First-principles data

Q: What does r²SCAN+rVV10 give for the reaction Sn (adatom) + Ga (top layer) → Sn (top layer) + Ga (adatom) (incorporation of an adatom) on bare GaAs(110) (A = 1.35 nm² per surface cell) (remark: not checked against measurements)?
A: The ΔE of incorporation (negative = energetically favorable) is -0.03 eV.

Task: estimate the rev-vdW-DF2//r²SCAN+rVV10 result for the reaction Te (adatom) + As (top layer) → Te (top layer) + As (adatom) (incorporation of an adatom) on clean AlAs(110) (1.36 nm² cell) (remark: not checked against measurements).
Answer: energy of incorporation, negative if favored 0.05 eV